First-principles data

| formula | case | theory | remark | result |
|---|---|---|---|---|
| surface reaction H₂O* + F* ⟶ HF* + OH* on the Pt(111) slab | - | optB88-vdW//rev-vdW-DF2 | the same calculation in rev-vdW-DF2 missed its lab check; a lower minimum lies just before the saddle; the saddle is mainly another motion than the bond's breaking; the top lies below the separated reactants or products | barrier height from the separately adsorbed reactants -0.11 eV |
| reaction of adsorbed Ta(CH₃O)(NH₂) with adsorbed H to form adsorbed Ta(NH₂) and CH₃OH on the N-terminated (101̄1) surface of ε-TaN | - | rev-vdW-DF2 | this method missed its lab check; the saddle is only one stage's, and another may be higher; DFT didn't follow the whole path | barrier height from the separately adsorbed reactants 3.00 eV |
| cyclo[CH₂CHCHCH₂CHCHCHCH](ads) + O(ads) → cyclo[CH₂CHCHCHCHCHCHCH](ads) + OH(ads) on Rh(100) | - | r²SCAN+rVV10//rev-vdW-DF2 | the same calculation in rev-vdW-DF2 missed its lab check | barrier height from the separately adsorbed reactants 1.19 eV |
| Ni(N,N,N',N'-tetramethylethylenediamine)Cl₂* + Zn* → Ni(N,N,N',N'-tetramethylethylenediamine)Cl* + ZnCl* on Ni(111) | tmeda: tetramethylethylenediamine | r²SCAN+rVV10//rev-vdW-DF2 | the same calculation in rev-vdW-DF2 missed its lab check; only an estimate, as no saddle converged | barrier height from the separately adsorbed reactants 0.20 eV |
| AlI₂* + CuI* → AlI₃* + Cu* reaction on the θ phase of CuAl₂, (101) surface, Al/Cu-terminated | - | r²SCAN+rVV10//rev-vdW-DF2 | the same calculation in rev-vdW-DF2 missed its lab check; a lower path, on which other bonds change too, may exist; only an estimate, as no saddle converged | barrier height from the separately adsorbed reactants 0.33 eV |
| surface reaction of adsorbed Si₂H₆ with adsorbed F, giving adsorbed SiH₃SiH₂ and HF, on Si-terminated tetragonal WSi₂(112) carrying 14.5 pre-adsorbed F per nm² | lateral cell area: 1.24 nm² | rev-vdW-DF2 | this method missed its lab check on clean surfaces' barriers; the surface itself rearranges; the layer rearranges into a lower form than its reference; the layer has a lower arrangement that the search missed; the layer rearranges into a higher form than its reference, and a lower one may exist; may include a further rebuilding of the surface | barrier height from the separately adsorbed reactants 2.42 eV |
| reaction Ru(dmpd)2* + O* → Ru(dmpd)* + CH3C(CH2)CHC(CH3)CH2O* on Ru(0001) precovered with 5.0 O per nm² | 1.59 nm² cell, dmpd: 2,4-dimethylpentadienyl | optB88-vdW//rev-vdW-DF2 | the same calculation in rev-vdW-DF2 missed its lab check on clean surfaces' barriers; the barrier may be far too high, as the path may not begin at the reactant's lowest pose; the path may rise further; only an estimate, as no saddle converged | barrier height from the separately adsorbed reactants 1.01 eV |
| reaction Sc(N(CH3)2)3* + H* → Sc(N(CH3)2)2* + HN(CH3)2* on Al/Sc-terminated Al3Sc(111) precovered with 10.3 H per nm² | lateral cell area: 2.03 nm² | rev-vdW-DF2 | this method missed its lab check on clean surfaces' barriers; the surface itself rearranges; the barrier may be too low, as DFT didn't follow the whole path; DFT didn't follow the whole path | barrier height from the separately adsorbed reactants 0.86 eV |
| elementary step NH₃(ads) + Cl(ads) → NH₂(ads) + HCl(ads) on η2-CuAl(001) (Al/Cu termination, axes b < c < a) | - | optB88-vdW//rev-vdW-DF2 | the same calculation in rev-vdW-DF2 missed its lab check; a lower minimum lies just before the saddle | barrier height from the separately adsorbed reactants 1.76 eV |
| the reaction MoO2Br2* + SiCl3* → MoO2Br* + SiBrCl3* on Si-terminated Mo5Si3(110) | - | rev-vdW-DF2 | this method missed its lab check; only an estimate, as no saddle converged | barrier height from the separately adsorbed reactants 1.41 eV |
| the reaction NiCl2* + Si* → NiCl* + SiCl* on Ni-terminated δ-Ni2Si(100) (axes b < a < c) precovered with 13.4 Si per nm² | 1.05 nm² cell | r²SCAN+rVV10//rev-vdW-DF2 | the same calculation in rev-vdW-DF2 missed its lab check on clean surfaces' barriers; the surface itself rearranges; it may split as it lands; the barrier may be too low, as DFT didn't follow the whole path | barrier height from the separately adsorbed reactants 0.36 eV |
| step MoH₂* + H* → MoH* + H₂* on tetragonal MoSi₂(110) terminated by Mo/Si | - | rev-vdW-DF2 | this method missed its lab check; the saddle has no imaginary mode on a rigid slab | barrier height from the separately adsorbed reactants 0.63 eV |
| reaction HI* + F* → HF* + I* on Mo(110) precovered with 10.7 F per nm² | lateral cell area: 1.12 nm² | RPBE//rev-vdW-DF2 | an adsorbed state may be short-lived; the layer rearranges into a higher form than its reference, and a lower one may exist; the layer has a lower arrangement that the search missed | barrier height from the separately adsorbed reactants 0.35 eV; activation barrier for the back reaction starting from separately adsorbed products 1.42 eV |
| Langmuir–Hinshelwood step IrCl(CO)₃* + Si* → Ir(CO)₃* + SiCl* on the (111) surface of Ir precovered with 7.8 Si per nm² | lateral cell area: 1.03 nm² | optB88-vdW//rev-vdW-DF2 | the same calculation in rev-vdW-DF2 missed its lab check on clean surfaces' barriers; a bond is so stretched that an adsorbate may be little more than its pieces; it may split as it lands; the barrier may be far too high, as the path may not begin at the reactant's lowest pose; only an estimate, as no saddle converged | barrier height from the separately adsorbed reactants 0.89 eV |
| surface reaction WO(C₂H₅)F₃* + H* ⟶ WOF₃* + C₂H₆* on the W(110) slab | - | RPBE//rev-vdW-DF2 | - | barrier height from the separately adsorbed reactants 1.03 eV |
| reaction TiCpCl3* + SiI3* → TiCpCl2* + SiClI3* on Si/Ti-terminated Ti5Si3(0001) | - | RPBE//rev-vdW-DF2 | the program warned about an electronic state; the path may rise further; a much lower path may exist; only an estimate, as no saddle converged; further bonds break past the saddle | barrier height from the separately adsorbed reactants 1.90 eV |